Simulation summary

Task: estimate the r2SCAN result for Hf₃NbAl₈ in R3m.
Answer: formation energy -0.47 eV per atom

Q: What does r²SCAN+rVV10 give for C2H8Br3CdN in P21/c?
A: The formation energy is -0.48 eV per atom.

Task: estimate the r²SCAN+rVV10 result for NbOICl₂ in C2.
Answer: formation energy -1.72 eV per atom

Task: estimate the r2SCAN result for Sr₂Rh₃PdAs₄ in P-4m2.
Answer: formation energy -0.84 eV per atom

Task: estimate the r2SCAN result for NbVWMo in F-43m.
Answer: formation energy -0.07 eV per atom

Task: estimate the r²SCAN+rVV10 result for Tl₂CuPSe₄ in I-4.
Answer: formation energy -0.30 eV per atom

Task: estimate the r²SCAN+rVV10 result for PtAuBi₄ in P2₁/c.
Answer: formation energy -0.13 eV per atom

Q: What does r2SCAN give for HfTa2Ru in Immm?
A: The formation energy is -0.36 eV per atom.